Simulation summary

Q: What does r2SCAN give for Hf4IrPd in P4/mcc?
A: The width of hyperbolic range is 0.00 eV and the mean interband ε2 from 800 to 2500 nm is 57.

Q: What does r2SCAN shifted to the HSE06 gap give for PbNaF$_{5}$ in #15?
A: The onset of direct absorption at 1 per μm is 5.40 eV, the calculated onset above band gap is 0.51 eV, the onset of direct absorption at 10 per μm is 5.80 eV, the direct absorption at 589 nm is 0.00 per μm and the efficiency of an ideal solar cell 0.5 μm thick by direct absorption is 0.0 %.